DFT results

ScZr2Sn2 (P4/mbm) | DFT-r2SCAN | CIELAB lightness L* 74 | a* (CIELAB colour) -1 | CIE 1976 b* coordinate 3 | C* 3
ordered LaPd$_{3}$As$_{0.5}$P$_{0.5}$ (Pmmn, orthorhombic) | DFT-r2SCAN | CIELAB lightness L* 75 | a* (CIELAB colour) -1 | CIE 1976 b* coordinate 6 | C* 6
Y$_{6}$Bi$_{5}$Sb (C2/m, monoclinic) | r²SCAN+rVV10 | CIELAB lightness L* 70 | a* (CIELAB colour) 0.00 | CIE 1976 b* coordinate 0.00 | C* 0.00
Sr$_{2}$CaGe$_{2}$N$_{2}$ (P2$_{1}$/m, monoclinic) | DFT-r2SCAN | CIELAB lightness L* 62 | a* (CIELAB colour) -8 | CIE 1976 b* coordinate -2 | C* 8
Mg$_{3}$NiPd$_{2}$Ga$_{3}$ (P-62m, hexagonal) | DFT-r2SCAN | CIELAB lightness L* 85 | a* (CIELAB colour) 1 | CIE 1976 b* coordinate 12 | C* 12
ThCr2Si2-type PrNi$_{2}$As$_{2}$ | DFT-r2SCAN | CIELAB lightness L* 74 | a* (CIELAB colour) 6 | CIE 1976 b* coordinate 9 | C* 11
Np$_{2}$Be$_{4}$AlSi$_{3}$ (P-4m2, tetragonal) | DFT-r2SCAN | CIELAB lightness L* 74 | a* (CIELAB colour) 2 | CIE 1976 b* coordinate 0.00 | C* 2
Sr2Pd3AuGa4 (P-4m2) | DFT-r2SCAN | CIELAB lightness L* 88 | a* (CIELAB colour) -2 | CIE 1976 b* coordinate 6 | C* 7
Zr$_{6}$C$_{3}$O$_{2}$ (C2/m, monoclinic) | DFT-r2SCAN | CIELAB lightness L* 77 | a* (CIELAB colour) 1 | CIE 1976 b* coordinate 7 | C* 8
Gd3OsAl3Ge2 (P-62m) | DFT-r2SCAN | CIELAB lightness L* 74 | a* (CIELAB colour) 2 | CIE 1976 b* coordinate -4 | C* 4
LaSeS (I4/mmm, tetragonal) | DFT-r2SCAN | CIELAB lightness L* 64 | a* (CIELAB colour) 17 | CIE 1976 b* coordinate 28 | C* 33
SrZnAl$_{3}$ (Cmcm, orthorhombic) | DFT-r2SCAN | CIELAB lightness L* 80 | a* (CIELAB colour) 3 | CIE 1976 b* coordinate -3 | C* 4